First-principles data

r2SCAN predicts that indium monosulfide (No. 157) has a total magnetic moment per atom of 0.00 μB/atom. r2SCAN gives MnCoGe (Pnma) a theoretical density of 7.96 g/cm3, an atomisation energy per atom of 4.17 eV per atom and a DOS at the Fermi level of 0.161 per eV per atom. r²SCANh gives LiAu3Ga4S8 (Pmc21) a ΔE$_f$ of -0.71 eV per atom. PBE0 predicts that Ra$_6$LuAc(BO$_3$)$_6$ (No. 148) has a ΔE$_f$ of -2.91 eV per atom.